DFT results

crystal	symmetry	theory	result
ZrScS3	P21/m	r2SCAN	minimum Sc–S interatomic distance 2.53 Å; minimum Zr–S interatomic distance 2.53 Å
In2SiTe6	C2/c	r2SCAN+rVV10	minimum Si–Te interatomic distance 2.52 Å; minimum In–Te interatomic distance 2.77 Å; smallest tellurium–tellurium separation d_min 2.78 Å
IrSnCa2O6	P21/c	r2SCAN	minimum Ir–O interatomic distance 2.00 Å; minimum Sn–O interatomic distance 2.05 Å; minimum Ca–O interatomic distance 2.31 Å
Pd3Sr3Sb	Cmcm	r2SCAN	smallest palladium–palladium separation d_min 2.74 Å; minimum Pd–Sb interatomic distance 2.76 Å; minimum Sr–Pd interatomic distance 3.16 Å
MnCs2I5	P4/mmm	r2SCAN+U+rVV10	minimum Mn–I interatomic distance 2.81 Å; minimum Cs–I interatomic distance 3.97 Å
VPd6Ga	P4/mmm	r2SCAN	smallest palladium–palladium separation d_min 2.73 Å; minimum V–Pd interatomic distance 2.73 Å; minimum Pd–Ga interatomic distance 2.74 Å
SnTl2KBr6	P21/c	r2SCAN+rVV10	minimum Sn–Br interatomic distance 2.77 Å; minimum K–Br interatomic distance 3.17 Å; minimum Tl–Br interatomic distance 3.23 Å
TaGaCl6	R-3	r2SCAN+rVV10	minimum Ta–Cl interatomic distance 2.36 Å; minimum Ga–Cl interatomic distance 2.94 Å
CrInSeF2	P4/mmm	r2SCAN	minimum Cr–F interatomic distance 2.01 Å; minimum Cr–Se interatomic distance 2.75 Å; minimum In–Se interatomic distance 2.84 Å
In3Mg2La	P63/mmc	r2SCAN	minimum Mg–In interatomic distance 2.94 Å; minimum La–In interatomic distance 3.34 Å
Au6GeBi2	P-3m1	r2SCAN	minimum Au–Ge interatomic distance 2.61 Å; minimum Au–Bi interatomic distance 3.16 Å
Ga2NiHf6	P-62m	r2SCAN	minimum Hf–Ni interatomic distance 2.57 Å; minimum Hf–Ga interatomic distance 2.89 Å